Simulation summary

When Ag5AuIn4Sb4 (P-1) is calculated with PBEsol (remark: doubtful: the cells may differ in a second way, such as a distortion that only some of them made, so their differences needn't come from the stated change), the density of states N(E) averaged over approximately EF ± 0.4 eV is 0.345 states/eV per atom.

We ran BEEF-vdW on Li₃PdGa₂Al₃ (P6̄2m) and found that its density of states N(E) averaged over approximately EF ± 0.4 eV is 0.297 states/eV per atom.

When HfTiTe3Se (P1) is calculated with LDA, the density of states N(E) averaged over approximately EF ± 0.4 eV is 0.422 states/eV per atom.

We ran WC on the Nb_Pb defect in PbO₂ (Pnma) (with 25% niobium) and found that its density of states N(E) averaged over approximately EF ± 0.4 eV is 0.168 states/eV per atom.

When the Ag_Pd defect in LaPd (Pnma) (site fraction 1/16) is calculated with PBEsol, the density of states N(E) averaged over approximately EF ± 0.4 eV is 0.765 states/eV per atom.

When the Ag_Ga⁰ defect (site 1 of 3) in Sr₃Ag₂Ga₇ (C2/m) (cell size N_atoms = 36) is calculated with r2SCAN, the density of states N(E) averaged over approximately EF ± 0.4 eV is 0.380 states/eV per atom.

We ran HSE06 on Rh₃Bi₂S₂ (I2₁3) and found that its density of states N(E) averaged over approximately EF ± 0.4 eV is 0.395 states/eV per atom.

When the Al_Ru⁰ defect (site 1 of 2) in Ru₃RhAl₄ (I4/mmm) (cell size N_atoms = 40) is calculated with HISS, the density of states N(E) averaged over approximately EF ± 0.4 eV is 0.270 states/eV per atom.